First-principles data

According to LAK on r2SCAN geometries, an O atom (bonded to 3 Ga; 2.92 Å from the defect) at an O vacancy holding one H (charge -1; as H on metal; the missing O was bonded to 3 Ga; nearest metals Ga at 1.3 Å, Ga at 1.6 Å, Ga at 2.6 Å, Ga at 3.5 Å and Ga at 3.5 Å) in Ga$_{2}$O$_{3}$ (amorphous) (remark: such values missed their lab check; a learned potential made the glass; metals trap two of the electrons, and in HSE06 such forms are almost never as stable as charge +1) has a quadrupole coupling C_Q of ¹⁷O of 6.19 MHz. At the DFT (r2SCAN) level, an O atom (bonded to 2 In and 2 Zn; 3.36 Å from the defect) at an O vacancy holding one H (charge -1; as H on metal; the missing O was bonded to 1 In and 2 Zn; nearest metals In at 1.7 Å, Zn at 1.8 Å, Zn at 1.9 Å, Zn at 2.5 Å and Zn at 3.2 Å) in low-density non-crystalline InGaZnO$_{4}$ (mass density 5.24 g/cm³) (remark: such values missed their lab check; a learned potential made the glass; metals trap two of the electrons, and in HSE06 such forms are almost never as stable as charge +1) shows a quadrupole coupling C_Q of ¹⁷O of 1.90 MHz and a field-gradient asymmetry η of 0.76. At the HSE06 on r2SCAN geometries level, an O atom (bonded to 3 In and 1 Ga; to 3 In without the defect; 2.63 Å from the defect) at interstitial H (charge -1; as a hydroxyl; nearest metals Ga at 2.4 Å, Zn at 2.5 Å, Ga at 2.8 Å, Ga at 2.9 Å and In at 3.0 Å) in amorphous 4:2:3 indium-gallium-zinc oxide (remark: such values missed their lab check; a learned potential made the glass; it may ionize in a larger cell; metals trap two of the electrons, and in HSE06 such forms are almost never as stable as charge +1; includes a lasting rearrangement of the glass) shows a quadrupole coupling C_Q of ¹⁷O of 3.71 MHz. At the HSE06 on r2SCAN geometries level, an O atom (bonded to 3 In and 1 Zn at 2.10 to 2.25 Å) in amorphous 10:1:1 indium-gallium-zinc oxide (defect-free, quenched sample 3) (remark: such values missed their lab check; a learned potential made the glass) shows a quadrupole coupling C_Q of ¹⁷O of 2.87 MHz. At the r2SCAN with semicore states level, an O atom (bonded to 2 In and 2 Ga at 1.89 to 2.26 Å) in amorphous In-Ga oxide (In:Ga = 1:1) (defect-free, quenched sample 4) (remark: such values missed their lab check; a learned potential made the glass) shows a quadrupole coupling C_Q of ¹⁷O of 2.08 MHz. According to HSE06 on r2SCAN geometries, an O atom (bonded to 1 In and 2 Ga; 3.88 Å from the defect) at an O vacancy (charge +2; the missing O was bonded to 1 In, 1 Ga and 1 Zn; nearest metals Zn at 1.7 Å, Ga at 2.0 Å, In at 2.3 Å, Ga at 2.6 Å and Ga at 2.8 Å) in amorphous 1:3:2 indium-gallium-zinc oxide (remark: such values missed their lab check; a learned potential made the glass) has a quadrupole coupling C_Q of ¹⁷O of 5.28 MHz. According to HSE06 on r2SCAN geometries, an O atom (bonded to 1 In, 1 Ga and 1 Zn; 2.69 Å from the defect) at interstitial H (charge +1; as a hydroxyl; nearest metals Zn at 2.3 Å, Zn at 2.5 Å, Ga at 2.5 Å, In at 2.9 Å and Ga at 3.0 Å) in amorphous In-Ga-Zn oxide (In:Ga:Zn = 1:1:2) (remark: such values missed their lab check; a learned potential made the glass; the sign means little, as η is near 1) has a quadrupole coupling C_Q of ¹⁷O of -4.47 MHz. At the DFT (r2SCAN) level, an O atom (bonded to 1 Ga and 3 Zn at 1.86 to 2.23 Å) in amorphous oxide of Ga and Zn in the atomic ratio 1:5 (defect-free, quenched sample 2) (remark: such values missed their lab check; a learned potential made the glass) shows a quadrupole coupling C_Q of ¹⁷O of -1.46 MHz and a field-gradient asymmetry η of 0.63. According to HSE06 on r2SCAN geometries, an O atom (bonded to 1 In and 2 Ga at 1.85 to 2.11 Å) (the higher in coupling of 2 such) in amorphous In-Ga-Zn oxide (In:Ga:Zn = 2:2:1) (defect-free, quenched sample 5) (remark: such values missed their lab check; a learned potential made the glass) has a quadrupole coupling C_Q of ¹⁷O of 6.34 MHz. At the LAK on r2SCAN geometries level, an O atom (bonded to 4 In at 2.12 to 2.31 Å) in amorphous oxide of In and Ga in the atomic ratio 3:1 (defect-free, quenched sample 4) (remark: such values missed their lab check; a learned potential made the glass) shows a quadrupole coupling C_Q of ¹⁷O of 2.08 MHz. At the HSE06 on r2SCAN geometries level, an O atom (bonded to 1 Ga and 2 Zn; 3.91 Å from the defect) at an O vacancy holding two H (charge 0; as two H on metals; the missing O was bonded to 1 Ga and 3 Zn; nearest metals Zn at 1.6 Å, Ga at 1.9 Å, Zn at 1.9 Å, Zn at 3.0 Å and Zn at 3.2 Å) in amorphous oxide of Ga and Zn in the atomic ratio 1:2 (remark: such values missed their lab check; a learned potential made the glass) shows a quadrupole coupling C_Q of ¹⁷O of 4.55 MHz. According to DFT (r2SCAN), an O atom (bonded to 2 In and 1 Ga; to 4 In without the defect; 3.06 Å from the defect) at interstitial H (charge +1; as a hydroxyl; nearest metals In at 2.5 Å, In at 2.8 Å, In at 2.9 Å, In at 3.1 Å and In at 3.1 Å) in amorphous In-Ga-Zn oxide (In:Ga:Zn = 3:1:1) (remark: such values missed their lab check; a learned potential made the glass) has a quadrupole coupling C_Q of ¹⁷O of -3.77 MHz and a field-gradient asymmetry η of 0.84. At the HSE06 on r2SCAN geometries level, an O atom (bonded to 2 In and 1 Ga at 1.84 to 2.16 Å) in amorphous 3:1:2 indium-gallium-zinc oxide (defect-free, quenched sample 4) (remark: such values missed their lab check; a learned potential made the glass) shows a quadrupole coupling C_Q of ¹⁷O of 6.31 MHz. At the DFT (r2SCAN) level, an O atom (bonded to 3 Ga and 1 Zn; to 2 Ga and 1 Zn without the defect; 2.59 Å from the defect) at interstitial H (charge -1; as H on metal; nearest metals Ga at 1.7 Å, Ga at 1.7 Å, Ga at 2.8 Å, Ga at 3.1 Å and Zn at 3.3 Å) in amorphous 2:1:1 indium-gallium-zinc oxide (remark: such values missed their lab check; a learned potential made the glass; usually not the lowest form at this charge) shows a quadrupole coupling C_Q of ¹⁷O of -3.80 MHz and a field-gradient asymmetry η of 0.78. At the LAK on r2SCAN geometries level, an O atom (bonded to 2 In and 1 Ga; 3.45 Å from the defect) at interstitial H (charge +1; as a hydroxyl; nearest metals Zn at 2.4 Å, In at 2.5 Å, In at 2.8 Å, In at 3.0 Å and In at 3.1 Å) in amorphous 5:1:3 indium-gallium-zinc oxide (remark: such values missed their lab check; a learned potential made the glass) shows a quadrupole coupling C_Q of ¹⁷O of 5.23 MHz. At the HSE06 on r2SCAN geometries level, an O atom (bonded to 3 In and 1 Ga; 3.45 Å from the defect) at interstitial H (charge -1; as a hydroxyl; nearest metals In at 2.6 Å, In at 2.6 Å, Zn at 2.7 Å, Zn at 2.8 Å and Zn at 3.0 Å) in amorphous In-Ga-Zn oxide (In:Ga:Zn = 2:1:2) (remark: such values missed their lab check; a learned potential made the glass; it may ionize in a larger cell; metals trap two of the electrons, and in HSE06 such forms are almost never as stable as charge +1; includes a lasting rearrangement of the glass) shows a quadrupole coupling C_Q of ¹⁷O of 2.36 MHz.